| Crystal | System | Method | Remark | Result |
|---|---|---|---|---|
| amorphous InGaZnO4 of low density (5.24 g/cm³) | O atom (of those within 4 Å) whose 1s level changes most at interstitial H (charge -1) | r2SCAN ΔSCF | not checked against measurements; a learned potential made the glass; without the cell's charged background, about 0.2 eV higher per unit of positive charge; some sites aren't minima in HSE06; some sites include a lasting rearrangement of the glass; most sites probably have a lower form | mean O 1s core-level binding-energy shift over 32 sites (relative to the O mean in the defect-free film) -0.34 eV; O 1s binding energy minus its mean over O atoms in the defect-free film, lowest of 32 sites -1.46 eV; highest of 32 site-resolved oxygen 1s binding-energy shifts, with the oxygen mean in the defect-free film taken as zero 0.46 eV; relative O 1s binding energy (O mean in the defect-free film set to zero), mean across the 4 sites with 2 Ga + 1 Zn coordination -0.07 eV; relative O 1s binding energy (O mean in the defect-free film set to zero), mean across the 4 sites with 1 Ga + 2 Zn coordination -0.34 eV; relative O 1s binding energy (O mean in the defect-free film set to zero), mean across the 3 sites with 1 In + 2 Ga coordination -0.03 eV |
| the reaction NCCN* → 2 CN* on Ir(111) | - | harmonic transition-state theory on r2SCAN+rVV10//rev-vdW-DF2 | the same calculation in rev-vdW-DF2 missed its lab check on barriers | log10(k_1/s⁻¹), forward step, T = 200 °C 5.6; log10(k_1/s⁻¹), forward step, T = 300 °C 6.8; log10(k_1/s⁻¹), forward step, T = 400 °C 7.7; log10(k_rev/s⁻¹) at 300 °C, per site at unit coverages -0.5 |